{"formula": "orthorhombic Zr₂Se(100)/cubic ZnS(110) junction", "xc": "r2SCAN+rVV10", "remark": "this method failed a lab check: work of separation", "work of separation [J m⁻²]": 1.36}
{"formula": "orthorhombic CaTiO₃(010)/orthorhombic Gd₃NbO₇(010) junction", "xc": "r2SCAN+rVV10", "work of separation [J m⁻²]": 1.58, "shortest interatomic distance across the interface [angstrom]": 1.79, "potential step due to the interface dipole [eV]": 0.199}
{"formula": "cubic CeO₂(111)/monoclinic Bi₂Ti₄O₁₁(201) junction", "xc": "r2SCAN+rVV10", "work of separation [J m⁻²]": 1.07, "shortest interatomic distance across the interface [angstrom]": 1.92, "potential step due to the interface dipole [eV]": -0.751}
{"formula": "R-3m Y2C(10-14) on I4/mmm Mn2Au(001)", "xc": "r2SCAN+rVV10", "work of separation [J m⁻²]": 2.64, "shortest interatomic distance across the interface [angstrom]": 2.22, "Φ(film) − Φ(substrate) [eV]": -1.77}